{"formula": "La3InO6", "sg": "Cmc21", "xc": "r²SCAN with HSE06 band edges", "depth of the n-type pinning level below E_C [eV]": 0.50}
{"formula": "C14H10Br2Cu2N4", "sg": "C2/c", "xc": "r²SCAN+rVV10 with HSE06 band edges", "remark": "only lower bounds", "depth of the n-type pinning level below E_C [eV]": 0.02}